Simulation summary

Br3 N1 W1 in P-1
functional: r2SCAN+rVV10
nearest neighbours (W–N): 1.72 Å
nearest neighbours (W–Br): 2.44 Å

RuBi4I2 in I4/m
functional: r2SCAN+rVV10
nearest neighbours (Ru–Bi): 2.77 Å
nearest neighbours (Bi–I): 3.18 Å

FrMgPO4·6H2O in F-43m
functional: r2SCAN
nearest neighbours (H–O): 0.99 Å
nearest neighbours (P–O): 1.55 Å
nearest neighbours (Mg–O): 2.07 Å
nearest neighbours (Fr–O): 3.57 Å

gray As in R-3m
functional: r2SCAN+rVV10
nearest neighbours (As–As): 2.52 Å

CrRu5Al4 in P4/mmm
functional: r2SCAN
nearest neighbours (Ru–Al): 2.55 Å
nearest neighbours (Cr–Ru): 2.57 Å

B2 O6 Pm1 Rb3 in P-3m1
functional: r2SCAN
nearest neighbours (B–O): 1.39 Å
nearest neighbours (Pm–O): 2.36 Å
nearest neighbours (Rb–O): 2.88 Å

Ba2 Hg1 P1 Sb1 in P2₁/m
functional: r2SCAN+rVV10
nearest neighbours (Hg–P): 2.47 Å
nearest neighbours (Hg–Sb): 2.84 Å
nearest neighbours (Ba–P): 3.04 Å

Rh8 Ru2 V1 in C2/m
functional: r2SCAN
nearest neighbours (Rh–Rh): 2.63 Å
nearest neighbours (Ru–Rh): 2.64 Å
nearest neighbours (V–Rh): 2.65 Å

Fe1 Ni3 Pt1 in P-1
functional: r2SCAN
nearest neighbours (Fe–Ni): 2.44 Å
nearest neighbours (Ni–Ni): 2.49 Å
nearest neighbours (Fe–Pt): 2.54 Å

SrCu6Sb4 in P-6
functional: r2SCAN
nearest neighbours (Cu–Cu): 2.61 Å
nearest neighbours (Cu–Sb): 2.67 Å
nearest neighbours (Sr–Sb): 3.30 Å

La8Ge5Sb in I-4
functional: r2SCAN
nearest neighbours (La–Ge): 3.07 Å
nearest neighbours (La–Sb): 3.21 Å

As3 Ca2 Pd1 Rh4 in P-4m2
functional: r2SCAN
nearest neighbours (Rh–As): 2.33 Å
nearest neighbours (Rh–Pd): 2.54 Å
nearest neighbours (Ca–Rh): 3.11 Å

C₁₄H₁₄O₆ in P-1
functional: r2SCAN+rVV10
nearest neighbours (H–O): 0.98 Å
nearest neighbours (C–H): 1.08 Å
nearest neighbours (C–O): 1.21 Å
nearest neighbours (C–C): 1.37 Å

Ba3 O9 U1 Zr2 in P-3m1
functional: r2SCAN+U
nearest neighbours (Zr–O): 2.09 Å
nearest neighbours (U–O): 2.23 Å
nearest neighbours (Ba–O): 2.98 Å

BiRuO4 in Pc
functional: r2SCAN
nearest neighbours (Ru–O): 1.87 Å
nearest neighbours (Bi–O): 2.22 Å

Br2 Se2 Ta1 in P-1
functional: r2SCAN+rVV10
nearest neighbours (Se–Se): 2.30 Å
nearest neighbours (Ta–Se): 2.61 Å
nearest neighbours (Ta–Br): 2.75 Å

Rh3 Sc1 Sn2 in P-3m1
functional: r2SCAN
nearest neighbours (Rh–Sn): 2.68 Å
nearest neighbours (Sc–Rh): 2.78 Å

Er1 Na1 O12 P4 in P2₁/c
functional: r2SCAN
nearest neighbours (P–O): 1.48 Å
nearest neighbours (Er–O): 2.27 Å
nearest neighbours (Na–O): 2.35 Å

Cu1 O8 S2 in C2/m
functional: r2SCAN+rVV10
nearest neighbours (S–O): 1.43 Å
nearest neighbours (Cu–O): 1.88 Å

Cl9 Cs3 Pb2 Sn1 in P-3m1
functional: r2SCAN+rVV10
nearest neighbours (Sn–Cl): 2.76 Å
nearest neighbours (Pb–Cl): 2.81 Å
nearest neighbours (Cs–Cl): 3.95 Å

Y5Mg in C2/m
functional: r2SCAN
nearest neighbours (Y–Mg): 3.19 Å

LiPbWF8 in I-4
functional: r2SCAN+U
nearest neighbours (Li–F): 1.89 Å
nearest neighbours (W–F): 1.98 Å
nearest neighbours (Pb–F): 2.48 Å

Bi1 P1 Pd6 Sr2 in Pmmn
functional: r2SCAN
nearest neighbours (Pd–P): 2.32 Å
nearest neighbours (Pd–Bi): 2.68 Å
nearest neighbours (Sr–Pd): 3.12 Å

La2Pt3GaAl4 in P-4m2
functional: r2SCAN
nearest neighbours (Pt–Al): 2.49 Å
nearest neighbours (Ga–Al): 2.58 Å
nearest neighbours (La–Al): 3.30 Å

Hf2Cr3Fe in C2/m
functional: r2SCAN
nearest neighbours (Cr–Cr): 2.47 Å
nearest neighbours (Cr–Fe): 2.48 Å
nearest neighbours (Hf–Fe): 2.87 Å

Al1 O1 Y3 in Pm-3m
functional: r2SCAN
nearest neighbours (Y–O): 2.36 Å
nearest neighbours (Y–Al): 3.34 Å

Be1 Pd6 Sb2 in P-62m
functional: r2SCAN
nearest neighbours (Pd–Be): 2.40 Å
nearest neighbours (Pd–Sb): 2.66 Å

Co1 Nb3 Te8 in P-6m2
functional: r2SCAN+rVV10
nearest neighbours (Co–Te): 2.57 Å
nearest neighbours (Nb–Te): 2.80 Å

VAgGa in P21/m
functional: r2SCAN
nearest neighbours (V–Ga): 2.54 Å
nearest neighbours (Ag–Ga): 2.72 Å

Fe4 P12 Sn1 in Im-3
functional: r2SCAN
nearest neighbours (Fe–P): 2.27 Å
nearest neighbours (Sn–P): 3.00 Å

Mg3 Ni1 Pt2 in Cmmm
functional: r2SCAN
nearest neighbours (Mg–Pt): 2.67 Å
nearest neighbours (Mg–Ni): 2.69 Å

Br1 Cu1 La1 P1 in R-3m
functional: r2SCAN+rVV10
nearest neighbours (Cu–P): 2.37 Å
nearest neighbours (La–P): 2.87 Å
nearest neighbours (La–Br): 3.07 Å